DFT results

r2SCAN gives the silicon-lanthanum pair (SiZr–LaZr) in monoclinic zirconia in No. 14 (charge -1, atom: O with 3 Zr at 2.04 to 2.16 Å, 3.2 Å from the defect) a net Bader charge on O in the ground state of -1.29 e and a change in O Bader charge relative to the perfect crystal of 0.07 e. r2SCAN gives an extra O atom in amorphous Ru50Ti50 (in one cell, at the most stable site, with nearby atoms Ti 1.94, Ti 1.95, Ti 1.97, Ti 1.98 Å away) (remark: a learned potential made the glass) an O Bader charge of -1.33 e, an approximate partial atomic volume of oxygen of 6.2 Å^3 and a maximum host-atom displacement (Ti atom) of 0.26 Å. r2SCAN gives the sulfur-magnesium pair (SO–MgHf) in m-hafnium oxide (net charge 0, at the O lattice position having 3 Hf atoms 2.04 to 2.14 Å away) a Bader charge of one O atom 3.8 Å from the defect center of -1.29 e and a Bader charge of one O atom 4.7 Å from the defect center of -1.34 e. r2SCAN gives Al on Ti's site next to Y on Ti's site in anatase TiO2 in I41/amd (charge 0, atom: O with 1 O at 1.50 Å, 1 Al at 1.90 Å, 1 Ti at 2.13 Å and 1 Y at 2.28 Å, 1.9 Å from the defect) a net Bader charge on O in the ground state of -0.81 e and a change in O Bader charge relative to the perfect crystal of 0.35 e. r²SCAN on r²SCAN+rVV10 geometries predicts that a surface O atom (bonded to 3 La, and to C of the adsorbate; 0.3 Å below the adsorbate-free surface's top heavy atom) beside intact adsorbed acetylacetone (enol) on hydroxylated (0001) slab of hexagonal La2O3 (OH coverage: 10.0 nm⁻²) (adsorbed at an areal density of 0.83/nm²) (remark: one of several forms of this termination; the surface is metastable, as it has a lower form; at best metastable, as a reacted form is lower; a bond of the surface opens) has a net Bader charge of the oxygen atom in the ground state of -1.29 e. r2SCAN predicts that the vacancy-fluorine pair (VO–FO) in C-type scandium oxide (q = +1) (remark: leaves out electrons in basins with no nucleus) has an average partial charge from Bader analysis of 3 oxygen atoms 3.2 Å away from the defect center of -1.38 e, a Bader charge of one O atom 3.3 Å from the defect center of -1.38 e, a Bader charge of one Sc atom 3.6 Å from the defect center of 2.08 e, a Bader charge of one Sc atom 3.8 Å from the defect center of 1.90 e, a Bader charge of one O atom 3.9 Å from the defect center of -1.39 e and a Bader charge of one O atom 4.1 Å from the defect center of -1.40 e. r²SCAN on r²SCAN+rVV10 geometries gives an O atom (bonded to C and Si, and to Ta of the surface; O-C 1.44 Å, O-Si 1.70 Å, O-surface Ta 2.23 Å) of intact adsorbed Si(OEt)4 on adsorbate-free cubic-phase TaN(100) with structural distortion (adsorbed at an areal density of 0.65/nm²) (remark: the thin slab distorts; the surface is metastable, as it has a lower form; the hole is probably overscreened in this small cell) a Bader charge on O in the core-hole state, including the charge of the hole of -0.81 e and a change in adsorbate Bader electron population from the ground state to the core-hole state (overestimates electron transfer) of 0.39.